Simulation summary

formula  case  method  remark  result
substitutional Mg on the Ru site in amorphous Ru50Zr50  average over sites  PBEsol on r2SCAN geometries  not checked against measurements; a learned potential made the glass; some hops differ from the host atom's; sites were chosen for an easy hop of the host's atom  defect-pair binding energy with a neighbouring V_Ru (positive: attractive, negative: repulsive) -0.13 eV
W on Ru's site in amorphous Ru50Ti50  mean over sites  RPBE on r2SCAN geometries  not checked against measurements; a learned potential made the glass; sites were chosen for an easy hop of the host's atom  defect-pair binding energy with a neighbouring V_Ru (positive: attractive, negative: repulsive) -0.15 eV; energy barrier for hopping into an adjacent Ru vacancy 0.63 eV
K on Ru's site in amorphous Ru70Ta30  mean over sites  PBEsol on r2SCAN geometries  not checked against measurements; a learned potential made the glass; some hops differ from the host atom's; only 1 site gave a value; sites were chosen for an easy hop of the host's atom  defect-pair binding energy with a neighbouring V_Ru (positive: attractive, negative: repulsive) 2.76 eV
substitutional Hf on the Ru site in amorphous Ru72B28  average over sites  PBEsol on r2SCAN geometries  not checked against measurements; a learned potential made the glass; some hops differ from the host atom's; only 1 site gave a value; sites were chosen for an easy hop of the host's atom  defect-pair binding energy with a neighbouring V_Ru (positive: attractive, negative: repulsive) 0.22 eV